LaScS3 in Pnma, at 600 K by DFT-r2SCAN -> lattice thermal conductivity along the a axis 1.5 W/m-K, lattice contribution to the b-axis thermal conductivity 1.4 W/m-K, lattice thermal conductivity along [001] 1.2 W/m-K
WMoSe2S2 in P3m1, no. 156, evaluated at temperature T = 600 K by r2SCAN+rVV10 -> lattice thermal conductivity along the a axis 40 W/m-K, lattice contribution to the b-axis thermal conductivity 40 W/m-K, lattice thermal conductivity along [001] 0.49 W/m-K
RbCr3S3 in P63/m, no. 176, evaluated at temperature T = 300 K by DFT-r2SCAN -> lattice heat conductivity 3.1 W/m-K, isotopically pure κ_ph 3.2 W/m-K, κ_L at 100 nm grain size 2.6 W/m-K, lattice thermal diffusivity α_L 1.8 mm²/s, constant-volume volumetric heat capacity ρc_v 1.72 MJ/(m³ K), anharmonic phonon linewidth as a percentage of phonon frequency (weighted by heat capacity) 1.3
KZn4Sb3O12 in R3, no. 146, evaluated at temperature T = 300 K by DFT-r2SCAN -> lattice thermal conductivity along the a axis 5.1 W/m-K, lattice contribution to the b-axis thermal conductivity 5.1 W/m-K, lattice thermal conductivity along [001] 5.8 W/m-K